TaNb5C5 (Cm, monoclinic) by DFT (PBE) -> energy of formation -0.69 eV/atom